DFT results

Compound  Theory  Remark  Result
film of Bi₂Al₄O₉ (001) on LaAsTe (001)  r2SCAN+rVV10 with HSE06 band edges  -  VBO (Bi₂Al₄O₉ − LaAsTe) -2.61 eV; CBO (Bi₂Al₄O₉ − LaAsTe) 0.80 eV
I-42d CuPN2(100) on P63/mmc Na3Sb(0001)  r2SCAN+rVV10 with HSE06 band edges  -  VBO (CuPN₂ − Na₃Sb) -0.73 eV; CBO (CuPN₂ − Na₃Sb) 1.67 eV
film of ZnSiAs₂ (110) on CuInS₂ (110)  r2SCAN+rVV10 with HSE06 band edges  not checked against measurements  VBO (ZnSiAs₂ − CuInS₂) 0.52 eV; CBO (ZnSiAs₂ − CuInS₂) 1.02 eV
R3m GeTe(11-20) on I4/mmm Ba2SnO4(001)  r2SCAN+rVV10 with HSE06 band edges  -  VBO (GeTe − Ba₂SnO₄) 2.91 eV; CBO (GeTe − Ba₂SnO₄) -0.80 eV
film of ZnSnAs₂ (110) on AlAs (110)  HSE06 hybrid DFT  not checked against measurements  VBO (ZnSnAs₂ − AlAs) 0.62 eV; CBO (ZnSnAs₂ − AlAs) -0.70 eV
film of BaTe (100) on AgTaF₆ (001)  r2SCAN+rVV10 with HSE06 band edges  -  VBO (BaTe − AgTaF₆) 3.57 eV; CBO (BaTe − AgTaF₆) 0.41 eV
film of InGaAs₂ (001) [zincblende (100)] on CdGeAs₂ (100), lattice match 4  HSE06 hybrid DFT  not checked against measurements  VBO (InGaAs₂ − CdGeAs₂) -0.02 eV; CBO (InGaAs₂ − CdGeAs₂) 0.11 eV
film of cubic C (110) on NbFeSb (110)  r2SCAN+rVV10 with HSE06 band edges  -  VBO (C − NbFeSb) 0.45 eV; CBO (C − NbFeSb) 4.50 eV
Fm-3m BaS(100) on I4/mmm Ba2ZrO4(001)  r2SCAN+rVV10 with HSE06 band edges  -  VBO (BaS − Ba₂ZrO₄) 0.51 eV; CBO (BaS − Ba₂ZrO₄) -1.03 eV
film of CdGeAs₂ (110) on AlInP₂ (100) [zincblende (110)], lattice match 3  r2SCAN+rVV10 with dielectric-dependent hybrid r2SCAN band edges  this method missed its lab check  VBO (CdGeAs₂ − AlInP₂) 0.77 eV; CBO (CdGeAs₂ − AlInP₂) -1.14 eV
Fddd Sc2S3(001) on P-4m2 InGaSb2(100) [zincblende (110)]  r2SCAN+rVV10 with HSE06 band edges  -  VBO (Sc₂S₃ − InGaSb₂) -1.57 eV; CBO (Sc₂S₃ − InGaSb₂) 0.25 eV
film of K₂PtCl₄ (100) on Ag₂BaSnS₄ (010)  r2SCAN+rVV10 with HSE06 band edges  -  VBO (K₂PtCl₄ − Ag₂BaSnS₄) 0.01 eV; CBO (K₂PtCl₄ − Ag₂BaSnS₄) 1.76 eV